First-principles data

When Li3Ag in Cmmm is calculated with r2SCAN, the electron-phonon coupling constant λ is 0.479 and the electronic MFP λe (T = 300 K) is 8.838 nm.